Simulation summary

## V₂O₃ [C2/c]
r2SCAN+U results
CB effective mass me* at 12° from the a* direction: 1.1 m_0
electron effective mass in a direction tilted 12 degrees from the c axis: 1.8 m_0

## Ag₂TeS [Cm]
r2SCAN+rVV10 results
formation energy per atom: -0.03 eV/atom